Calculated properties

orthorhombic AlGa2N2P (No. 44), (100) facet, film 6.8 angstroms in thickness
functional: GGA-PBEsol
γ_surf: 1.07 J/m²

orthorhombic HgAg2GeSe2Te2 (No. 42), (110) facet, film 9.2 angstroms in thickness
functional: GGA-PBEsol
γ_surf: 0.28 J/m²

triclinic CoY6Br10 (No. 2), (010) facet, film 8.0 angstroms in thickness
functional: GGA-PBEsol
γ_surf: 0.09 J/m²

tetragonal Sn2Ti2Sc2N (No. 139), (001) facet, film 7.4 angstroms in thickness
functional: MACE-MPA-0 (machine-learned potential)
γ_surf: 0.66 J/m²